Simulation summary

| Compound | Space group | Functional | Result |
|---|---|---|---|
| Rb3KCu2Sb2 | Pm | r²SCAN+rVV10 | nearest-neighbour bond length d(Cu–Sb) 2.49 Å; nearest-neighbour bond length d(Rb–Cu) 3.59 Å; nearest-neighbour bond length d(Rb–K) 3.59 Å |
| orthorhombic La2Fe5C4 | #69 | DFT (r2SCAN) | nearest-neighbour bond length d(Fe–C) 1.96 Å; nearest-neighbour bond length d(La–C) 2.75 Å |
| monoclinic Ti2SbSe6 | #12 | r²SCAN+rVV10 | absolute value of the nuclear quadrupole coupling constant of antimony 55.6 MHz; highest zero-field quadrupole resonance frequency of the Sb nuclei 16.3 MHz |
| monoclinic Pd3BiSb | #12 | DFT (r2SCAN) | number of electrons in occupied 5s states per Sb atom 1.6; centroid of the occupied Sb 5s PDOS (E_F = 0) -10.02 eV; number of electrons in occupied 5p states per Sb atom 3.2; centroid of the occupied Sb 5p PDOS (E_F = 0) -4.14 eV |
| monoclinic PSeS3 | #14 | r²SCAN+rVV10 | phosphorus electric field gradient (V_zz) -3.68 ×10²¹ V/m²; EFG asymmetry (P) 0.38; selenium electric field gradient (V_zz) -71.3 ×10²¹ V/m²; EFG asymmetry (Se) 0.33 |
| BaSrAuSi3 | Fmmm | DFT (r2SCAN) | imaginary part of the interband dielectric function at 3 eV 12; imaginary part of the interband dielectric function at 5 eV 7.4 |
| orthorhombic Cs4Mg3H10 | #64 | DFT (r2SCAN) | number of electrons in occupied 5p states per Cs atom 6.0; mean energy of the filled cesium 5p states measured from the valence band edge -7.81 eV; number of electrons in occupied 1s states per H atom 1.7; mean energy of the filled hydrogen 1s states measured from the valence band edge -1.34 eV |
| rhombohedral CaAu4Zn2Al | #166 | DFT (r2SCAN) | calcium electric field gradient (V_zz) 0.08 ×10²¹ V/m²; EFG asymmetry (Ca) 0.00; absolute value of the nuclear quadrupole coupling constant of calcium 0.082 MHz; highest zero-field quadrupole resonance frequency of the Ca nuclei 0.018 MHz; zinc electric field gradient (V_zz) 4.47 ×10²¹ V/m²; EFG asymmetry (Zn) 0.00 |
| cubic Am2Ta2O7 | #227 | DFT (r2SCAN) | bare plasma frequency ω_pl 0.91 eV; root-mean-square Fermi velocity 0.95 ×10⁵ m/s; product of resistivity and mean free path 65.2 ×10⁻¹⁶ Ω m²; current spin polarisation P 99 % |
| triclinic C22H32N12O10Zn | #2 | r²SCAN+rVV10 | energy separation between the two highest valence bands 0.01 eV |
| Nb2RhPt | P4/mmm | DFT (r2SCAN) | 4d-projected local density of states at the Fermi level per eV per niobium atom 0.95; 4d-projected local density of states at the Fermi level per eV per rhodium atom 0.39; 5d-projected local density of states at the Fermi level per eV per platinum atom 0.22 |
| LaFe2GeSi | I4mm | DFT (r2SCAN) | spectral reflectance R(λ) at 450 nm 41 %; spectral reflectance R(λ) at 550 nm 47 %; spectral reflectance R(λ) at 633 nm 45 %; spectral reflectance R(λ) at 650 nm 46 % |